rev-vdW-DF2 run on SiH₃OC(CF₃)(CHC(CF₃)(O)) adsorbed on the Rh (100) facet (remark: some starts fell apart, so it may be short-lived) finished: adsorption zero-point energy difference, adsorbed minus free state = -0.04 eV, net QTAIM charge on the adsorbate = -0.77 e, work function shift on adsorption at 1 adsorbate per 1.82 nm² = -0.07 eV, highest harmonic wavenumber of the adsorbate = 3076 1/cm
rev-vdW-DF2 run on CH₃CH₂OH(ads) on Pt(111) finished: adsorption zero-point energy difference, adsorbed minus free state = 0.02 eV, net QTAIM charge on the adsorbate = 0.12 e, work function shift on adsorption at 1 adsorbate per 1.29 nm² = -0.76 eV, highest harmonic wavenumber of the adsorbate = 3544 1/cm
rev-vdW-DF2 run on adsorbed SiF₂I₂ on Ni–Si-terminated NiSi(010) (lattice constants ordered b < a < c) finished: adsorption zero-point energy difference, adsorbed minus free state = 0 eV, net QTAIM charge on the adsorbate = 0.01 e, work function shift on adsorption at 1 adsorbate per 1.16 nm² = -0.27 eV, highest harmonic wavenumber of the adsorbate = 909 1/cm
rev-vdW-DF2 run on CH3NCH2 adsorbed on Si-terminated Mo5Si3(110) finished: adsorption zero-point energy difference, adsorbed minus free state = 0.08 eV, net QTAIM charge on the adsorbate = -1.04 e, work function shift on adsorption at 1 adsorbate per 1.01 nm² = -0.43 eV, highest harmonic wavenumber of the adsorbate = 3008 1/cm
rev-vdW-DF2 run on Al(Me-amd)I2 adsorbed on NiAl(100) with Al termination, Me-amd: N,N'-dimethylacetamidinate (remark: a bond is so stretched that an adsorbate may be little more than its pieces) finished: adsorption zero-point energy difference, adsorbed minus free state = -0.01 eV, net QTAIM charge on the adsorbate = -2.87 e, work function shift on adsorption at 1 adsorbate per 1.0 nm² = -0.45 eV, highest harmonic wavenumber of the adsorbate = 3005 1/cm
rev-vdW-DF2 run on HfCpCl3 adsorbed on Si-terminated HfSi(210) (axes b < c < a) finished: adsorption zero-point energy difference, adsorbed minus free state = 0.03 eV, net QTAIM charge on the adsorbate = -0.58 e, work function shift on adsorption at 1 adsorbate per 1.07 nm² = -0.20 eV, highest harmonic wavenumber of the adsorbate = 3161 1/cm
rev-vdW-DF2 run on SiF₃CH₃ adsorbed on the TiSi₂ (131) facet terminated by silicon and titanium (C54 structure, a axis shortest, c axis longest) finished: adsorption zero-point energy difference, adsorbed minus free state = 0.01 eV, net QTAIM charge on the adsorbate = -0.06 e, work function shift on adsorption at 1 adsorbate per 1.11 nm² = -0.41 eV, highest harmonic wavenumber of the adsorbate = 3035 1/cm
rev-vdW-DF2 run on SiCl₄ adsorbed on Si-terminated ZrSi₂(021) (axes c < a < b) finished: adsorption zero-point energy difference, adsorbed minus free state = 0.02 eV, net QTAIM charge on the adsorbate = -0.06 e, work function shift on adsorption at 1 adsorbate per 0.92 nm² = -0.12 eV, highest harmonic wavenumber of the adsorbate = 593 1/cm
rev-vdW-DF2 run on CH₃F(ads) on Ir(100) finished: adsorption zero-point energy difference, adsorbed minus free state = 0.02 eV, net QTAIM charge on the adsorbate = -0.01 e, work function shift on adsorption at 1 adsorbate per 1.19 nm² = -0.47 eV, highest harmonic wavenumber of the adsorbate = 3049 1/cm
rev-vdW-DF2 run on cyclo[CHCHCHCHCHCHCHCH] adsorbed on Al/Cu-terminated η2-CuAl(001) (axes b < c < a) finished: adsorption zero-point energy difference, adsorbed minus free state = 0.05 eV, net QTAIM charge on the adsorbate = -1.37 e, work function shift on adsorption at 1 adsorbate per 1.23 nm² = -0.05 eV, highest harmonic wavenumber of the adsorbate = 3048 1/cm
rev-vdW-DF2 run on Zr(N(CH3)2)4 adsorbed on Al-terminated D023-ZrAl3(110) finished: adsorption zero-point energy difference, adsorbed minus free state = 0.15 eV, net QTAIM charge on the adsorbate = -0.75 e, work function shift on adsorption at 1 adsorbate per 2.45 nm² = -0.56 eV, highest harmonic wavenumber of the adsorbate = 3012 1/cm